Simulation summary

Compound	Symmetry	System	expt.	Functional	Theoretical min. direct gap [eV]
InLuI6	C2	nanosheet, number of layers: 2	-	mBEEF	2.292
Sr4CaO5	I4/m	(110) surface, 22.6 Å film	-	HISS	3.896
YS2(001) surface	P21/c	7.7 Å thick film	-	HSE06	2.969
InSn2SbTe5	Cmc21	-	-	HSE12s	1.286
PdBaS2(110) surface	Cmcm	11.3 Å thick film	-	HSEsol	1.649
Al6AsSb5(100) surface	C2	6.4 Å thick film	-	HSE06	0.660
SnCdRb2Te4(100) surface	I-42m	4.4 Å thick film	-	HISS	2.707
BaMgS2	Pmmn	(100) surface, 12.5 Å film	-	HISS	3.965
In2Ga2PSb3	P3m1	(11-20) surface, 10.8 Å film	-	HISS+SOC	1.463
V2MgO2F8	C2/m	nanosheet, number of layers: 2	-	HSE06+D3(BJ)	5.454
Cs2GeCl5Br(100) surface	I4mm	3.7 Å thick film	-	HISS	4.193
CdSiP2	I-42d	(110) surface, 18.0 Å film	bulk CdSiP2 (chalcopyrite, I-42d): smallest direct gap = 2.71 eV (90 K, thermoreflectance)	r²SCAN	1.429